Task: estimate the DFT (r2SCAN) result for InSnBi (space group P3m1).
Answer: DOS within ~0.4 eV of E$_{F}$ 0.439 states/eV per atom

Q: What does optPBE-vdW give for the (11$\bar{2}$0) NiAs-type IrSb surface (thickness t = 10.0 Å) (remark: doubtful: it includes the strain energy of another functional's geometry)?
A: The surface energy γ is 1.13 J/m^2.

Task: estimate the DFT (r2SCAN) result for oxygen incorporated on the carbon sublattice (O$_\text{C}$) (site 3 of 7) in V$_{2}$Ta$_{3}$Nb$_{2}$C$_{7}$ (space group R3m) (with 4.76% oxygen).
Answer: cell parameter a 3.119 Å, unit-cell edge length c 53.07 Å, mean distance between the dopant and its 6 nearest neighbours 2.372 Å and change in average atomic volume 0.735 %

Q: What does DFT (r2SCAN) give for the (10-10) surface of Mg3Pd2Ag3 (space group P-62m) (12.6 Å film)?
A: The work function φ is 3.97 eV.

Task: estimate the HLE17 result for molybdenum incorporated on the aluminum sublattice (Mo$_\text{Al}$) in AlSb (space group F$\bar{4}$3m) (on 1 of 16 sublattice sites).
Answer: total spin moment per cell 0.999 μ_B and largest single-site spin moment (m$_{max}$) 1.125 μ_B

Task: estimate the DFT (PBEsol) result for the (001) ScNi$_{2}$Ge$_{3}$ surface (space group I4/mmm) (thickness t = 11.9 Å).
Answer: surface energy γ 1.33 J/m^2

Q: What does DFT (r2SCAN) give for platinum incorporated on the nickel sublattice (Pt$_\text{Ni}$) in ZrNiSi (space group P4/nmm) (on 1 of 8 sublattice sites)?
A: The cell parameter a is 3.778 Å, the unit-cell edge length c is 6.437 Å, the mean distance between the dopant and its 12 nearest neighbours is 2.674 Å and the change in average atomic volume is 1.502 %.

Task: estimate the PBEsol+SOC result for a substitutional niobium dopant (Nb$_\text{Ni}$) in fcc Ni (on 1 of 27 sublattice sites) (remark: doubtful).
Answer: total spin moment per cell 12.24 μ_B

Q: What does hybrid DFT (HSE06) give for BaTiO3 (space group P21/m)?
A: The minimum distance between any two atoms is 1.745 Å.

Q: What does DFT (r2SCAN) give for the (010) ZrIrGa$_{2}$ surface (space group Cmcm) (thickness t = 9.7 Å)?
A: The average nearest-neighbor distance is 2.602 Å, the separation of the film's two opposite outermost atomic planes is 7.434 Å and the minimum distance between any two atoms is 2.525 Å.

Q: What does HSE03+SOC give for the (100) surface of Nb2W2Mo3 (space group C2/m) (9.9 Å film)?
A: The DOS within ~0.2 eV of E$_{F}$ is 0.649 states/eV per atom.

Task: estimate the DFT (PBEsol) result for MgScGa (space group Pnma).
Answer: ΔH$_{f}$ -0.41 eV/atom

Q: What does SevenNet-0 (machine-learned potential) give for platinum incorporated on the iridium sublattice (Pt$_\text{Ir}$) (site 2 of 2) in SrIr$_{2}$P$_{2}$ (space group P3$_{2}$) (on 1 of 18 sublattice sites)?
A: The energy of substitution is -0.48 eV.

As measured, La2O3 (P-3m1) has a band gap of 5.7 eV.
Task: estimate the hybrid DFT (HSE06) result for hexagonal La$_{2}$O$_{3}$.
Answer: calculated widest band gap in the vicinity of the Fermi level 5.318 eV and calculated energy gap between occupied and unoccupied states 5.318 eV

Q: What does SG4 give for the (010) Ti$_{2}$NiAs surface (space group P2$_{1}$/m) (thickness t = 3.6 Å)?
A: The DOS within ~0.2 eV of E$_{F}$ is 1.469 states/eV per atom.

Task: estimate the hybrid DFT (HSE06) result for a neutral Sr-on-Ba antisite in BaSrSi (space group Pnma) (24-atom cell, from the pure elements) (remark: doubtful: it includes the strain energy of another functional's geometry).
Answer: formation energy E$_{f}$ 0.08 eV